Task: estimate the evGW0@r²SCAN result for monoclinic Sb2SSeTe (space group P2_1/m).
Answer: theoretical minimum direct band gap 0.539 eV

Task: estimate the HSE12s result for Al4C2SSe (space group I-4).
Answer: theoretical minimum direct band gap 2.277 eV and hole eff. mass (directional harmonic avg.) 0.455 m₀

Task: estimate the HSE06 result for PbZn3SSe3 (space group Pmm2) (on the lattice of PbCd3SSe3).
Answer: theoretical minimum direct band gap 1.982 eV

Q: What does HSE06 give for MgCdZnO$_{3}$ (space group P2$_{1}$/m, monoclinic)?
A: The theoretical minimum direct band gap is 2.766 eV.